DFT results

| crystal | symmetry | method | shear modulus [GPa] | Young's modulus [GPa] |
|---|---|---|---|---|
| Hf5MnSb2 | I4/mcm | r²SCAN | 62 | 158 |
| orthorhombic KTiTaO5 | Pnma, no. 62 | r²SCAN | 36 | 93 |
| orthorhombic CuPtAsSe2 | Cmc21, no. 36 | r2SCAN+rVV10 | 43 | 113 |
| L10 CrPt | P4/mmm, no. 123 | r²SCAN | 130 | 319 |
| rhombohedral Zr3TiN4 | R-3m, no. 166 | r2SCAN+rVV10 | 167 | 415 |
| orthorhombic Ba2GeN | Pnma, no. 62 | r2SCAN+rVV10 | 22 | 55 |
| SrLaMnSbO6 | Pc | r2SCAN+U | 64 | 167 |
| hexagonal DyMgPd | P-62m, no. 189 | r²SCAN | 18 | 50 |